{"compound": "YTiVIr2", "space_group": "F222", "method": "r2SCAN+SOC", "D(E) averaged from about 0.4 eV below to about 0.4 eV above EF [states/eV per atom]": 0.712}
{"compound": "HfTiCu", "space_group": "P4/mmm", "system": "Ta substituting for Hf, 1 in 8", "method": "PBEsol", "D(E) averaged from about 0.4 eV below to about 0.4 eV above EF [states/eV per atom]": 0.776}
{"compound": "PdTaZn2", "space_group": "P4/mmm", "system": "neutral missing Pd atom (VPd), 32-atom host supercell", "method": "HISS", "D(E) averaged from about 0.4 eV below to about 0.4 eV above EF [states/eV per atom]": 0.333}
{"compound": "Ruddlesden-Popper Mn2O7Sr3", "system": "neutral missing Mn atom (VMn), 48-atom host supercell", "method": "PBEsol", "remark": "not the ground state; doubtful: the cell isn't fully relaxed", "D(E) averaged from about 0.4 eV below to about 0.4 eV above EF [states/eV per atom]": 0.412, "spin polarization P close to the Fermi level [%]": 84.43, "total magnetic moment per cell [μB]": 17, "largest local spin magnetic moment μ_spin [μB]": 2.302}
{"compound": "Co2AlSi2", "space_group": "P-3m1", "system": "Fe substituting for Co, 1 in 18", "method": "r2SCAN+rVV10", "D(E) averaged from about 0.4 eV below to about 0.4 eV above EF [states/eV per atom]": 0.367}
{"compound": "HfNiSb", "space_group": "Pmma", "method": "r2SCAN", "remark": "doubtful: the average over energy may be far from the value at the Fermi level itself, and can even change the other way", "D(E) averaged from about 0.4 eV below to about 0.4 eV above EF [states/eV per atom]": 0.545}
{"compound": "mitrofanovite Pt3Te4", "system": "N replacing Te (NTe) (site 2 of 2), 1/16 substitution", "method": "r2SCAN-L", "D(E) averaged from about 0.4 eV below to about 0.4 eV above EF [states/eV per atom]": 0.377}
{"compound": "Pt5PdZn2", "space_group": "Pbam", "system": "neutral Pt vacancy (site 2 of 3), 32-atom cell", "method": "v2-sregTM", "D(E) averaged from about 0.4 eV below to about 0.4 eV above EF [states/eV per atom]": 0.787}
{"compound": "OSn2Ti6", "space_group": "P-3m1", "system": "neutral missing Ti atom (VTi), 27-atom host supercell", "method": "HSE06", "D(E) averaged from about 0.4 eV below to about 0.4 eV above EF [states/eV per atom]": 0.623}
{"compound": "As2Mg2Pd3", "space_group": "C2/m", "system": "neutral missing As atom (VAs), 28-atom host supercell", "method": "r2SCAN", "D(E) averaged from about 0.4 eV below to about 0.4 eV above EF [states/eV per atom]": 0.368}
{"compound": "Pd3PtSr2", "space_group": "R-3m", "system": "Ni replacing Pt (NiPt), 1/4 substitution", "method": "r2SCAN+rVV10", "D(E) averaged from about 0.4 eV below to about 0.4 eV above EF [states/eV per atom]": 0.448}
{"compound": "MoS4Zr", "space_group": "P-3m1", "system": "neutral missing S atom (VS) (site 3 of 4), 48-atom host supercell", "method": "GFN1-xTB (tight binding)", "remark": "doubtful: it relaxed to a cell whose proportions differ from the given one's by over 8%", "D(E) averaged from about 0.4 eV below to about 0.4 eV above EF [states/eV per atom]": 0.327}